Calculated properties

formula, space group, case, theory, result
Cu₂MgF₁₂, "P4̄m2, No. 115", at 0.5 GPa, rev-vdW-DF2, theoretical electronic band gap 0.29 eV
C2H6Zn, P21/c, at 8 GPa, mTASK, electron effective mass 0.74 mₑ